Calculated properties

amorphous ZnO–SnO$_2$–In$_2$O$_3$ (66.7 mol% ZnO, 27.5 mol% SnO$_2$, 5.8 mol% In$_2$O$_3$) by DFT (r2SCAN) (remark: a learned potential made the glass) => DC dielectric constant 13.9
amorphous (SiO$_2$)$_{0.857}$(P$_2$O$_5$)$_{0.143}$ by DFT (r2SCAN) (remark: a learned potential made the glass) => DC dielectric constant 3.99
amorphous Si$_{39}$N$_{34}$H$_{27}$ (2.230 g/cm3) by DFT (r2SCAN) (remark: a learned potential made the glass) => DC dielectric constant 6.68
a-Sn–Ga–Zn–In–O (20.5 at.% Sn, 11 at.% Ga, 3.3 at.% Zn, 1.8 at.% In and 63.4 at.% O) by DFT (r2SCAN) (remark: a learned potential made the glass) => DC dielectric constant 14.4
amorphous (SnO$_2$)$_{0.579}$(GeO$_2$)$_{0.328}$(In$_2$O$_3$)$_{0.093}$ by DFT (r2SCAN) (remark: a learned potential made the glass) => DC dielectric constant 13.0
amorphous (HfO$_2$)$_{0.561}$(Al$_2$O$_3$)$_{0.223}$(La$_2$O$_3$)$_{0.216}$ by DFT (r2SCAN) (remark: a learned potential made the glass) => DC dielectric constant 18.3
amorphous (Ta$_2$O$_5$)$_{0.681}$(HfO$_2$)$_{0.319}$ by DFT (r2SCAN) (remark: a learned potential made the glass) => DC dielectric constant 18.1
amorphous (In$_2$O$_3$)$_{0.29}$(SnO$_2$)$_{0.323}$(ZrO$_2$)$_{0.245}$(MgO)$_{0.142}$ by DFT (r2SCAN) (remark: a learned potential made the glass) => DC dielectric constant 16.7
amorphous Ge$_{11}$Sb$_{13}$Se$_{76}$ (at.%) by DFT (r2SCAN) (remark: a learned potential made the glass) => DC dielectric constant 11.5
amorphous (TiO$_2$)$_{0.586}$(ZrO$_2$)$_{0.366}$(Al$_2$O$_3$)$_{0.047}$ by DFT (r2SCAN) (remark: a learned potential made the glass) => DC dielectric constant 23.8
amorphous Zr70Ga10Te20 oxide by DFT (r2SCAN) (remark: a learned potential made the glass) => DC dielectric constant 20.8
amorphous (Al$_2$O$_3$)$_{0.389}$(ZrO$_2$)$_{0.542}$(HfO$_2$)$_{0.069}$ by DFT (r2SCAN) (remark: a learned potential made the glass) => DC dielectric constant 14.3
amorphous Ge50Si50 oxide by DFT (r2SCAN) (remark: a learned potential made the glass) => DC dielectric constant 4.60
amorphous (TiO$_2$)$_{0.658}$(Ta$_2$O$_5$)$_{0.195}$(Nb$_2$O$_5$)$_{0.148}$ by DFT (r2SCAN) (remark: a learned potential made the glass) => DC dielectric constant 23.4
amorphous Ta60Zn40 oxide by DFT (r2SCAN) (remark: a learned potential made the glass) => DC dielectric constant 18.4
amorphous In32Sn28Zn20Zr20 oxide by DFT (r2SCAN) (remark: a learned potential made the glass) => DC dielectric constant 16.2
amorphous Ge28As27S31Te14 by DFT (r2SCAN) (remark: a learned potential made the glass) => DC dielectric constant 12.8
amorphous Al73La27 oxynitride with 20% N by DFT (r2SCAN) (remark: a learned potential made the glass) => DC dielectric constant 13.5
amorphous (GeO$_2$)$_{0.755}$(BaO)$_{0.181}$(Nb$_2$O$_5$)$_{0.064}$ by DFT (r2SCAN) (remark: a learned potential made the glass) => DC dielectric constant 9.31
amorphous (Y$_2$O$_3$)$_{0.429}$(HfO$_2$)$_{0.571}$ by DFT (r2SCAN) (remark: a learned potential made the glass) => DC dielectric constant 19.9
amorphous B50Mg40Si10 oxide by DFT (r2SCAN) (remark: a learned potential made the glass) => DC dielectric constant 6.20
amorphous (HfO$_2$)$_{0.743}$(TiO$_2$)$_{0.147}$(Al$_2$O$_3$)$_{0.047}$(ZrO$_2$)$_{0.063}$ by DFT (r2SCAN) (remark: a learned potential made the glass) => DC dielectric constant 19.3
amorphous (Al$_2$O$_3$)$_{0.287}$(CaO)$_{0.333}$(SiO$_2$)$_{0.333}$(B$_2$O$_3$)$_{0.047}$ by DFT (r2SCAN) (remark: a learned potential made the glass) => DC dielectric constant 7.50
amorphous (La$_2$O$_3$)$_{0.698}$(Al$_2$O$_3$)$_{0.189}$(ZrO$_2$)$_{0.113}$ by DFT (r2SCAN) (remark: a learned potential made the glass) => DC dielectric constant 23.8